Computed values

## Mg7Ru2O9 (space group P-31m)
r2SCAN meta-GGA results
ρ$_{calc}$: 5.00 g/cm³
energy above the convex hull of competing phases: 188 meV per atom
cohesive energy per atom: 5.11 eV atom⁻¹

## KAlTeSe (space group C2/c)
r2SCAN+rVV10 results
ρ$_{calc}$: 3.59 g/cm³
energy above the convex hull of competing phases: 2 meV per atom
cohesive energy per atom: 3.61 eV atom⁻¹

## Tl$_{2}$Cu$_{5}$Te$_{5}$ (space group Cmcm)
DFT (PBEsol) results
ρ$_{calc}$: 7.96 g/cm³
energy above the convex hull of competing phases: 6 meV per atom
total DOS at the Fermi energy: 0.23 per eV per atom

## ScWO$_{5}$ (space group C2/c)
r2SCAN+U results
ρ$_{calc}$: 4.50 g/cm³
energy above the convex hull of competing phases: 217 meV per atom

## Ta$_{3}$V$_{2}$Si$_{3}$C (space group P6$_{3}$/mcm)
r2SCAN meta-GGA results
ρ$_{calc}$: 10.26 g/cm³
energy above the convex hull of competing phases: -40 meV per atom
cohesive energy per atom: 6.79 eV atom⁻¹
total DOS at the Fermi energy: 0.52 per eV per atom

## Sr$_{16}$HgZr$_{7}$O$_{32}$ (space group P$\bar{1}$)
r2SCAN0 results
ρ$_{calc}$: 5.36 g/cm³
energy above the convex hull of competing phases: 64 meV per atom

## Mn$_{2}$Al$_{3}$Si (space group C2), no spin
r2SCAN meta-GGA results
ρ$_{calc}$: 4.87 g/cm³
cohesive energy per atom: 3.78 eV atom⁻¹
total DOS at the Fermi energy: 1.278 per eV per atom

## AcSn$_{3}$ (space group I4/mmm)
r2SCAN meta-GGA results
ρ$_{calc}$: 8.01 g/cm³
cohesive energy per atom: 3.81 eV atom⁻¹
total DOS at the Fermi energy: 0.596 per eV per atom